Computed values

Task: estimate the transition-state theory on HSE06-D3(BJ)//r2SCAN+rVV10 (no better than guessing on published processes) result for the initial uptake of MoO2Br2 with no inhibitor on amorphous Si3N4 surface with 4.3 NH2 and 4.3 NH groups per nm², as against an amorphous SiO2 surface with 4.1 OH groups per nm² (precursor pressure at the surface 10 Pa) (remark: r2SCAN+rVV10 missed its lab check on sticking probabilities; first steps on ideal surfaces, not a film's selectivity; one patch of a glass that a learned potential made; the limits are for a further step that takes 1 s or no time; the slab has a lower form; this approach missed its lab check on selectivity).
Answer: lower limit of lg(r_Si3N4/r_SiO2) at 250 °C 2.6, lower limit of lg(r_Si3N4/r_SiO2) at 400 °C 3.2, lower limit of lg(r_Si3N4/r_SiO2) at 550 °C 3.5, upper limit of the common logarithm of the ratio of the uptake rate on Si3N4 to that on SiO2 at 250 °C 4.6, upper limit of the common logarithm of the ratio of the uptake rate on Si3N4 to that on SiO2 at 400 °C 4.7 and upper limit of the common logarithm of the ratio of the uptake rate on Si3N4 to that on SiO2 at 550 °C 4.7